Simulation summary

NF3 adsorbed on bare bixbyite Y2O3(111), coverage 0.52 per nm², intact
functional: HSE06-D3//r²SCAN+rVV10
remark: not checked against measurements; at best metastable, as a reacted form is lower in r2SCAN+rVV10
adsorption energy (negative if bound): -0.37 eV

wurtzite Al0.67Sc0.33N(0001) film sandwiched between two Pt(111) electrodes under short-circuit boundary conditions, fcc platinum constrained to the film's in-plane cell, ordered alloy 10 cationic layers thick with minority cations along zigzag chains, one domain, sharp interfaces, polarization directed away from the electrode next to the first layer
functional: r²SCAN+rVV10
remark: not checked against measurements
out-of-plane component of the cation–anion relative polar displacement for cation layer 1: 0.44 angstrom
out-of-plane component of the cation–anion relative polar displacement for cation layer 2: 0.52 angstrom
out-of-plane component of the cation–anion relative polar displacement for cation layer 3: 0.51 angstrom
out-of-plane component of the cation–anion relative polar displacement for cation layer 4: 0.51 angstrom
out-of-plane component of the cation–anion relative polar displacement for cation layer 5: 0.51 angstrom
out-of-plane component of the cation–anion relative polar displacement for cation layer 6: 0.51 angstrom

(010) 180° domain wall in orthorhombic Pca21 HfO2, with the tetragonal pattern reversed and the polar layers shifted by half a cell, at +1% biaxial strain across the polar axis
functional: HSE06 on r²SCAN+rVV10 geometries
remark: not checked against measurements
calculated band gap (of a single domain, on the supercell's k-mesh): 6.10 eV
calculated band gap (with the walls, on the supercell's k-mesh): 5.39 eV
ΔE_v (relative to single domain): 0.47 eV
conduction band offset relative to a single domain: -0.25 eV

β-Si3N4, complex formed by carbon at the silicon position and magnesium at the silicon position, defect charge of -2
functional: r²SCAN
remark: such values missed their lab check
initial-state N 1s core-level binding-energy shift relative to the perfect crystal (single atom 2.8 Å from the defect center, lower value of the 2 inequivalent sites at that distance): -2.76 eV
initial-state N 1s core-level shift (CLS, binding-energy scale) from pristine bulk for one atom in the shell 2.8 Å from the defect center, higher in value of the shell's 2 site classes: 0.32 eV
initial-state ΔBE(N 1s) vs. defect-free crystal (single atom at r = 3.3 Å from defect center): -2.53 eV
initial-state ΔBE(N 1s) vs. defect-free crystal (single atom at r = 3.5 Å from defect center): -0.89 eV
initial-state contribution to the Si 2p XPS binding-energy shift from the pristine crystal, averaged over 2 atoms 3.5 Å from the defect centre: -1.77 eV
average initial-state Si 2p core-level shift (CLS, binding-energy scale) from pristine bulk for 2 atoms in the shell 3.7 Å from the defect center, lower in value of the shell's 2 environments: -1.54 eV

pristine W(110), C atom (bonded to 2 H, C and Ru; one of 2 alike) of intact adsorbed tricarbonyl(2,3-dimethylbutadiene)ruthenium, θ = 0.88 nm⁻²
functional: r²SCAN+rVV10
remark: at best metastable, as a reacted form is lower
d_C-H: 1.08 angstrom
d(C–C): 1.42 angstrom
d_C-Ru: 2.22 angstrom
height h above the top non-H atom of the adsorbate-free slab: 3.8 angstrom

gas-phase reaction [InH2Br]2 → 2 InH2Br
functional: r²SCAN-D4//PBE0-D3(BJ)
remark: not checked against measurements
dissociation enthalpy ΔH at 298 K: 124.0 kJ/mol

vacancy-compensated Pr-doped Pca2₁ HfO2, Pr on 6.25% of cation sites and vacancies on 1.56% of O sites, zero external stress, one Hf30Pr2O63 SQS supercell, one domain, index 1 for the long axis and 3 for the polar axis, pointing along P relative to fluorite
functional: LDA
remark: not checked against measurements
piezoelectric charge coefficient (d33): -3.1 pm/V
piezoelectric charge coefficient (d31): -1.2 pm/V
piezoelectric charge coefficient (d32): -2.2 pm/V
piezoelectric charge coefficient (d15): -1.9 pm/V
piezoelectric charge coefficient (d24): 7.5 pm/V
piezoelectric strain coefficient d33,f of a laterally clamped film, along c: -4.26 pm/V

uncovered (111) face of CoSi2 with a terminal silicon–cobalt–silicon trilayer, C atom (bonded to 3 H and Pt; 6.3 Å above the adsorbate-free surface's top heavy atom) of intact adsorbed Pt(MeCp)Me3, θ = 0.91 nm⁻²
functional: r²SCAN on r²SCAN+rVV10 geometries
remark: a charge-transfer final state, so the main line may lie higher
Bader charge on C in the core-hole state, including the charge of the hole: -1.05 e
Bader electron gain ΔN of the adsorbate in response to core ionization (overestimates the transferred charge): 0.79

gas-phase reaction Ge(NEt2)4 → GeH(NEt2)3 + EtN=CHMe
functional: PBE0-D3(BJ)
remark: not checked against measurements
reaction enthalpy at 298 K: 96.9 kJ/mol
ΔS(298 K, 1 bar) for the reaction: 218 J/(mol K)

amorphous 2:1:1 indium-gallium-zinc oxide, O atom (neighbours In at 2.04 Å (which has 4 O), In at 2.15 Å (6 O), In at 2.20 Å (5 O), In at 2.24 Å (6 O); 2.71 Å from the defect) at an O vacancy (charge +1; the missing O was bonded to 3 In and 1 Ga; nearest metals In at 1.9 Å, Ga at 2.2 Å, In at 2.7 Å, In at 3.4 Å and In at 3.6 Å)
functional: HSE06 on r²SCAN geometries
remark: not checked against measurements; a learned potential made the glass; this form is never the stable one in HSE06
A_iso(¹⁷O): -63.7 MHz
¹⁷O hyperfine coupling A_xx (smallest-magnitude principal value): -53.6 MHz
intermediate-magnitude principal component of the oxygen-17 hyperfine interaction: -54.0 MHz
largest-magnitude ¹⁷O A-tensor principal component: -83.5 MHz

gaseous HfCl(OMe)⁻, doublet, anion of: chloro(methoxo)hafnium
functional: ωB97X-D3(BJ)
distance between the hafnium and chlorine atoms: 2.453 angstrom
distance between the hafnium and oxygen atoms: 1.949 angstrom
angle subtended at Hf by Cl and O: 180 degrees

Si(100)(2×1) with two F atoms per dimer (one on each Si), etch step F2(g) → F (on a further Si and a further Si) + F (on the site's neighbour Si), with the surface's Si-Si parted (the first reaction of F2 near the Si-Si dimer bond of (*O)2(*SiF)SiF; O inserted in two of its back bonds), lateral cell size: 1.18 nm²
functional: r²SCAN+rVV10
ΔZPE‡ (relative to the adsorbed state): -0.02 eV
ΔE_ZPE of the transition state vs. separated reactants: 0.00 eV
ΔZPE_ads (before reaction): 0.02 eV
zero-point energy difference, product minus isolated reactants: 0.04 eV